rhombohedral Co$_{5}$Os (R32, #155) was studied in PBEsol (remark: doubtful), where its energy of mixing from Os and Co in the P63/mmc structure equals 62.55 meV/atom.